DFT results

We ran PBEsol+DMFT at 600 K with a fixed double counting on orthorhombic Ti4Cr2Sn2Ge3 in Ibam, no. 72 (double counting: fixed, bands: pbesol, kelvin: 600) and found that its magnetic ions' share of the states at the poorer edge of the gap by DMFT, taken as 0 if there is no gap or a wide band sets it is 0.00 %.

We ran r²SCAN+DMFT at 600 K on tetragonal RuSb2O6 in P42/mnm, no. 136 (double counting: following, bands: r2scan, kelvin: 600) and found that its magnetic ions' share of the states at the poorer edge of the gap by DMFT, taken as 0 if there is no gap or a wide band sets it is 0.00 %.

We ran PBEsol+DMFT at 600 K with a fixed double counting on rhombohedral MnRu4 in R-3m, no. 166 (double counting: fixed, bands: pbesol, kelvin: 600) and found that its magnetic ions' share of the states at the poorer edge of the gap by DMFT, taken as 0 if there is no gap or a wide band sets it is 0.00 %.

We ran PBEsol+DMFT at 600 K with a fixed double counting on orthorhombic La2Pd3Pb5 in Cmc21, no. 36 and found that its magnetic ions' share of the states at the poorer edge of the gap by DMFT, taken as 0 if there is no gap or a wide band sets it is 0.00 %.

When orthorhombic Li3La2V4O12 in Cmmm, no. 65 (double counting: following, bands: pbesol, kelvin: 600) is calculated with PBEsol+DMFT at 600 K, the magnetic ions' share of the states at the poorer edge of the gap by DMFT, taken as 0 if there is no gap or a wide band sets it is 0.00 %.

When hexagonal Ti2Fe3P in P63/mmc, no. 194 (double counting: fixed, bands: pbesol, kelvin: 600) is calculated with PBEsol+DMFT at 600 K with a fixed double counting, the magnetic ions' share of the states at the poorer edge of the gap by DMFT, taken as 0 if there is no gap or a wide band sets it is 0.00 %.

We ran r²SCAN+DMFT at 600 K with a fixed double counting on Mo2FeB2 in P4/mbm (double counting: fixed, bands: r2scan, kelvin: 600) and found that its magnetic ions' share of the states at the poorer edge of the gap by DMFT, taken as 0 if there is no gap or a wide band sets it is 0.00 %.

When cubic Ta15MnC16 in Im-3m, no. 229 (u: 5.8, double counting: fixed, bands: pbesol, kelvin: 600) is calculated with PBEsol+DMFT at 600 K with U = 5.8 eV and a fixed double counting, the magnetic ions' share of the states at the poorer edge of the gap by DMFT, taken as 0 if there is no gap or a wide band sets it is 0.00 %.

When hexagonal Fe5Si3 in P63/mcm, no. 193 is calculated with PBEsol+DMFT at 600 K with a fixed double counting, the magnetic ions' share of the states at the poorer edge of the gap by DMFT, taken as 0 if there is no gap or a wide band sets it is 0.00 % and the mean lasting moment of the Fe atoms by DMFT is 0.98 μB.

When triclinic Zr6RuO in P-1, no. 2 is calculated with r²SCAN+DMFT at 600 K with a fixed double counting, the magnetic ions' share of the states at the poorer edge of the gap by DMFT, taken as 0 if there is no gap or a wide band sets it is 0.00 %.

We ran r²SCAN+DMFT at 600 K with a fixed double counting on hexagonal TaCr2AlC2 in P63/mmc, no. 194 (double counting: fixed, bands: r2scan, kelvin: 600) and found that its magnetic ions' share of the states at the poorer edge of the gap by DMFT, taken as 0 if there is no gap or a wide band sets it is 0.00 %.

When BiCu3O6 in Cmmm is calculated with r²SCAN+DMFT at 600 K, the magnetic ions' share of the states at the poorer edge of the gap by DMFT, taken as 0 if there is no gap or a wide band sets it is 0.00 %.

When orthorhombic LaTh2Mn3C6 in Amm2, no. 38 (u: 5.7, j: 0.67, double counting: fixed, bands: r2scan, kelvin: 600) is calculated with r²SCAN+DMFT at 600 K with U = 5.7 eV, J = 0.67 eV and a fixed double counting, the magnetic ions' share of the states at the poorer edge of the gap by DMFT, taken as 0 if there is no gap or a wide band sets it is 0.00 %.

When cubic perovskite SrCrO3 in Pm-3m (j: 0.77, double counting: following, bands: pbesol, kelvin: 600) is calculated with PBEsol+DMFT at 600 K with J = 0.77 eV, the magnetic ions' share of the states at the poorer edge of the gap by DMFT, taken as 0 if there is no gap or a wide band sets it is 0.00 %.

When NbCr2AlC2 in P63/mmc (double counting: fixed, bands: r2scan, kelvin: 600) is calculated with r²SCAN+DMFT at 600 K with a fixed double counting, the magnetic ions' share of the states at the poorer edge of the gap by DMFT, taken as 0 if there is no gap or a wide band sets it is 0.00 %.

We ran r²SCAN+DMFT at 600 K on Mo(N3)3 in Pm-3m (double counting: following, bands: r2scan, kelvin: 600) and found that its magnetic ions' share of the states at the poorer edge of the gap by DMFT, taken as 0 if there is no gap or a wide band sets it is 0.00 %.